Calculated properties

Crystal & Symmetry & System & Method & N(E) within ~0.2 eV of EF [states/eV per atom] & Spin polarization around the Fermi energy [%] \\
\hline
Co5Pd2 & C2/m, no. 12 & (001) surface, film thickness 15.1 Å & HSE06 & 0.261 & -18.14 \\